| crystal | symmetry | case | functional | result |
|---|---|---|---|---|
| V2SiC | P6_3/mmc | face: (0 0 1), rich: Si | DFT (r2SCAN) | E_surf of the energetically preferred (001) termination in the Si-rich limit 2.88 J/m² |
| Nb6Si5 | Ibam | face: (0 0 1), rich: Si | DFT (r2SCAN) | E_surf of the energetically preferred (001) termination in the Si-rich limit 1.47 J/m²; work function of the most stable (001) termination in the Si-rich limit 4.29 eV |